We ran r²SCAN + spin-orbit coupling on electrons in Zn4OF6 (P4_2/nmc, #137) and found that its Seebeck coefficient at 600 K and a carrier concentration of 1e+18 cm⁻³ is -466 μV/K, its Seebeck coefficient at 600 K and a carrier concentration of 1e+19 cm⁻³ is -272 μV/K and its Seebeck coefficient at 600 K and a carrier concentration of 1e+20 cm⁻³ is -105 μV/K.

We ran HSE06 + spin-orbit coupling on electrons in Ag6MgF8 (R-3) and found that its Seebeck coefficient at 600 K and a carrier concentration of 1e+18 cm⁻³ is -496 μV/K, its Seebeck coefficient at 600 K and a carrier concentration of 1e+19 cm⁻³ is -300 μV/K and its Seebeck coefficient at 600 K and a carrier concentration of 1e+20 cm⁻³ is -125 μV/K.

When holes in magnesium cadmium oxide (Mg3CdO4) (Pmn2_1, #31) is calculated with HSE06 + spin-orbit coupling, the Seebeck coefficient at 600 K and a carrier concentration of 1e+18 cm⁻³ is 801 μV/K, the Seebeck coefficient at 600 K and a carrier concentration of 1e+19 cm⁻³ is 603 μV/K, the Seebeck coefficient at 600 K and a carrier concentration of 1e+20 cm⁻³ is 405 μV/K and the Seebeck coefficient at 600 K and a carrier concentration of 1e+21 cm⁻³ is 210 μV/K.

When electrons in SeS2 (P1) is calculated with r²SCAN + spin-orbit coupling, the Seebeck coefficient at 600 K and a carrier concentration of 1e+18 cm⁻³ is -612 μV/K, the Seebeck coefficient at 600 K and a carrier concentration of 1e+19 cm⁻³ is -415 μV/K, the Seebeck coefficient at 600 K and a carrier concentration of 1e+20 cm⁻³ is -232 μV/K and the Seebeck coefficient at 600 K and a carrier concentration of 1e+21 cm⁻³ is -108 μV/K.